Computed values

According to r2SCAN meta-GGA, RbNaO (P4/nmm) (temperature: 300 K) has a median speed (heat carriers along the worst direction) of 1.4 km/s and a median lifetime (heat carriers along the worst direction) of 3.4 ps.
At the r2SCAN meta-GGA level, Ta2O5 (Cmcm) (at 600 K) shows a median speed (heat carriers along the best direction) of 2.5 km/s and a median lifetime (heat carriers along the best direction) of 3.7 ps.